Simulation summary

r²SCAN gives a Ga atom (neighbours O at 1.84, 1.87, 1.88 and 1.88 Å; nearest metal Ga at 3.23 Å; 4.31 Å from the defect) at an O vacancy with one H 4.0 Å away (charge 0; as H on metal; the missing O was bonded to 2 In and 2 Ga; the metals nearest to the vacant site are In at 1.7 Å, Zn at 1.8 Å, Ga at 2.2 Å, Ga at 3.2 Å and Ga at 3.6 Å) in non-crystalline In–Ga–Zn oxide with [In]:[Ga]:[Zn] = 2:3:1 (remark: a learned potential made the glass; it may ionize in a larger cell; this form is never the stable one in HSE06) a net s spin on the atom (in its PAW sphere) of 0.006 electrons, a net p spin on the atom (in its PAW sphere) of 0.004 electrons and a net d spin on the atom (in its PAW sphere) of 0.001 electrons.

LAK on r2SCAN geometries gives an O atom (neighbours Ga at 1.79 Å (which has 3 O), Zn at 2.03 Å (4 O), In at 2.14 Å (3 O); 2.65 Å from the defect) at an O vacancy holding one H (charge 0; as H on metal; the missing O was bonded to 2 Ga and 1 Zn; nearest metals Ga at 1.8 Å, Ga at 1.8 Å, In at 3.0 Å, Zn at 3.1 Å and Zn at 4.0 Å) in amorphous InGaZnO4 with a low mass density of 5.24 g cm⁻³ (remark: a learned potential made the glass; this form is never the stable one in HSE06) a net s spin on the atom (in its PAW sphere) of 0.005 electrons and a net p spin on the atom (in its PAW sphere) of 0.052 electrons.

HSE06 on r2SCAN geometries predicts that an H atom (neighbours Zn at 1.68 Å (which has 3 O), Zn at 1.70 Å (3 O); nearest O at 2.69 and 2.73 Å) at an O vacancy holding one H (charge 0; as H on metal; the missing O was bonded to 1 In, 1 Ga and 2 Zn; nearest metals Zn at 1.8 Å, Ga at 1.9 Å, Zn at 2.1 Å, In at 2.6 Å and Zn at 3.3 Å) in non-crystalline In–Ga–Zn oxide with [In]:[Ga]:[Zn] = 4:2:3 (remark: a learned potential made the glass; it may ionize in a larger cell; this form is never the stable one in HSE06) has a net s spin on the atom (in its PAW sphere) of 0.023 electrons.

r²SCAN gives an O atom (neighbours Ga at 1.83 Å (which has 4 O), Ga at 1.85 Å (3 O), Ga at 2.02 Å (5 O); 3.01 Å from the defect) at an O vacancy (charge +1; the missing O was bonded to 3 Ga; nearest metals Ga at 1.9 Å, Ga at 2.0 Å, Ga at 2.4 Å, Ga at 2.9 Å and In at 3.7 Å) in a-InGaO (In:Ga = 1:5) (remark: a learned potential made the glass; this form is never the stable one in HSE06) a net s spin on the atom (in its PAW sphere) of 0.004 electrons and a net p spin on the atom (in its PAW sphere) of 0.044 electrons.

HSE06 on r2SCAN geometries predicts that a Zn atom (neighbours O at 1.91, 2.00 and 2.12 Å; H at 1.73 Å; nearest metal Ga at 3.24 Å; 1.73 Å from the defect) at an O vacancy holding one H (charge 0; as H on metal; the missing O was bonded to 2 Ga and 1 Zn; nearest metals Ga at 1.6 Å, Ga at 1.9 Å, Zn at 2.3 Å, Ga at 3.0 Å and Ga at 3.3 Å) in amorphous Ga-Zn oxide (Ga:Zn = 5:1) (remark: a learned potential made the glass; this form is never the stable one in HSE06) has a net s spin on the atom (in its PAW sphere) of 0.026 electrons, a net p spin on the atom (in its PAW sphere) of 0.030 electrons and a net d spin on the atom (in its PAW sphere) of 0.011 electrons.

LAK on r2SCAN geometries predicts that an H atom (neighbours Ga at 1.63 Å (which has 3 O), In at 1.99 Å (4 O); nearest O at 2.45 and 2.65 Å) at an O vacancy holding one H (charge 0; as H on metal; the missing O was bonded to 1 In and 2 Ga; nearest metals In at 2.1 Å, Ga at 2.1 Å, Ga at 2.2 Å, Ga at 3.1 Å and In at 3.4 Å) in a-InGaO (In:Ga = 1:1) (remark: a learned potential made the glass; this form is never the stable one in HSE06) has a net s spin on the atom (in its PAW sphere) of 0.007 electrons.

HSE06 on r2SCAN geometries predicts that a Zn atom (neighbours O at 1.93, 1.98 and 2.04 Å; nearest metal Zn at 2.80 Å; 1.58 Å from the defect) at an O vacancy with one H 2.4 Å away (charge 0; as H on metal; the missing O was bonded to 1 Ga and 2 Zn; the metals nearest to the vacant site are Zn at 1.6 Å, Ga at 1.8 Å, Ga at 2.7 Å, Zn at 2.9 Å and Zn at 3.4 Å) in non-crystalline In–Ga–Zn oxide with [In]:[Ga]:[Zn] = 1:3:6 (remark: a learned potential made the glass; this form is never the stable one in HSE06) has a net s spin on the atom (in its PAW sphere) of 0.068 electrons, a net p spin on the atom (in its PAW sphere) of 0.058 electrons and a net d spin on the atom (in its PAW sphere) of 0.000 electrons.

r²SCAN gives an In atom (neighbours O at 2.10, 2.16, 2.19 and 2.20 Å; nearest metal In at 3.16 Å; 1.99 Å from the defect) with the most spin in its sphere at an O vacancy with one H 2.6 Å away (charge 0; as H on metal; the missing O was bonded to 3 In; the metals nearest to the vacant site are In at 2.0 Å, In at 2.1 Å, In at 2.3 Å, Zn at 3.3 Å and Zn at 3.3 Å) in a-InZnO (In:Zn = 5:1) (remark: a learned potential made the glass; it may ionize in a larger cell; this form is never the stable one in HSE06) a net s spin on the atom (in its PAW sphere) of 0.108 electrons, a net p spin on the atom (in its PAW sphere) of 0.067 electrons and a net d spin on the atom (in its PAW sphere) of 0.003 electrons.

LAK on r2SCAN geometries predicts that an O atom (neighbours Ga at 1.94 Å (which has 5 O), Zn at 2.02 Å (4 O), Ga at 2.03 Å (4 O), In at 2.31 Å (4 O); 1.83 Å from the defect) at an O vacancy with one H 3.8 Å away (charge 0; as H on metal; the missing O was bonded to 1 In and 2 Ga; the metals nearest to the vacant site are In at 1.5 Å, Ga at 1.8 Å, Zn at 2.3 Å, Ga at 2.8 Å and Zn at 3.7 Å) in amorphous In-Ga-Zn oxide (In:Ga:Zn = 1:2:1) (remark: a learned potential made the glass; this form is never the stable one in HSE06) has a net s spin on the atom (in its PAW sphere) of 0.005 electrons and a net p spin on the atom (in its PAW sphere) of 0.070 electrons.

LAK on r2SCAN geometries predicts that an H atom (neighbours Zn at 1.62 Å (which has 3 O), Zn at 1.68 Å (3 O); nearest O at 2.51 and 2.55 Å) at an O vacancy holding one H (charge 0; as H on metal; the missing O was bonded to 1 Ga and 2 Zn; nearest metals Zn at 1.6 Å, Zn at 2.0 Å, Ga at 2.3 Å, In at 3.1 Å and Ga at 3.4 Å) in non-crystalline In–Ga–Zn oxide with [In]:[Ga]:[Zn] = 5:1:3 (remark: a learned potential made the glass; it may ionize in a larger cell; this form is never the stable one in HSE06) has a net s spin on the atom (in its PAW sphere) of 0.003 electrons.

HSE06 on r2SCAN geometries predicts that an In atom (neighbours O at 2.07, 2.09, 2.11, 2.13 and 2.36 Å; nearest metal In at 3.26 Å; 1.96 Å from the defect) at an O vacancy with one H 3.2 Å away (charge 0; as H on metal; the missing O was bonded to 4 In; the metals nearest to the vacant site are In at 1.9 Å, In at 2.0 Å, In at 2.4 Å, In at 3.8 Å and In at 3.8 Å) in a-InGaO (In:Ga = 3:1) (remark: a learned potential made the glass; it may ionize in a larger cell; this form is never the stable one in HSE06) has a net s spin on the atom (in its PAW sphere) of 0.018 electrons, a net p spin on the atom (in its PAW sphere) of 0.014 electrons and a net d spin on the atom (in its PAW sphere) of 0.007 electrons.

r²SCAN gives an H atom (neighbours Zn at 1.66 Å (which has 4 O), In at 2.15 Å (5 O), In at 2.36 Å (5 O); nearest O at 2.42 and 2.47 Å) at an O vacancy with one H 2.9 Å away (charge 0; as H on metal; the missing O was bonded to 2 In, 1 Ga and 1 Zn; the metals nearest to the vacant site are Ga at 1.6 Å, In at 2.2 Å, In at 2.3 Å, Zn at 2.4 Å and Ga at 3.2 Å) in non-crystalline In–Ga–Zn oxide with [In]:[Ga]:[Zn] = 3:1:1 (remark: a learned potential made the glass; the structure isn't a minimum in HSE06; it may ionize in a larger cell; this form is never the stable one in HSE06) a net s spin on the atom (in its PAW sphere) of 0.016 electrons.

HSE06 on r2SCAN geometries predicts that an In atom (neighbours O at 1.99, 2.20, 2.21 and 2.59 Å; H at 2.07 Å; nearest metal Ga at 3.02 Å; 1.75 Å from the defect) with the most spin in its sphere at an O vacancy holding one H (charge 0; as H on metal; the missing O was bonded to 2 In and 2 Ga; nearest metals In at 1.8 Å, Ga at 2.1 Å, In at 2.5 Å, Ga at 2.9 Å and In at 3.0 Å) in amorphous In-Ga oxide (In:Ga = 2:1) (remark: a learned potential made the glass; it may ionize in a larger cell; this form is never the stable one in HSE06) has a net s spin on the atom (in its PAW sphere) of 0.117 electrons, a net p spin on the atom (in its PAW sphere) of 0.070 electrons and a net d spin on the atom (in its PAW sphere) of 0.010 electrons.

HSE06 on r2SCAN geometries gives an H atom (neighbours Zn at 1.76 Å (which has 3 O), Ga at 1.80 Å (3 O); nearest O at 2.64 and 2.67 Å) at an O vacancy holding one H (charge 0; as H on metal; the missing O was bonded to 2 Ga and 1 Zn; nearest metals Ga at 1.8 Å, Zn at 2.0 Å, Ga at 2.4 Å, Ga at 2.6 Å and Zn at 3.2 Å) in a-GaZnO (Ga:Zn = 2:1) (remark: a learned potential made the glass; it may ionize in a larger cell; this form is never the stable one in HSE06) a net s spin on the atom (in its PAW sphere) of 0.024 electrons.

r²SCAN gives an H atom (neighbours Zn at 1.67 Å (which has 3 O), In at 2.14 Å (5 O); nearest O at 2.39 and 2.71 Å) at an O vacancy with one H 2.0 Å away (charge 0; as H on metal; the missing O was bonded to 3 In and 1 Zn; the metals nearest to the vacant site are In at 1.9 Å, Ga at 1.9 Å, In at 2.5 Å, In at 3.0 Å and Zn at 3.0 Å) in non-crystalline In–Ga–Zn oxide with [In]:[Ga]:[Zn] = 4:1:1 (remark: a learned potential made the glass; the structure isn't a minimum in HSE06; it may ionize in a larger cell; this form is never the stable one in HSE06) a net s spin on the atom (in its PAW sphere) of 0.025 electrons.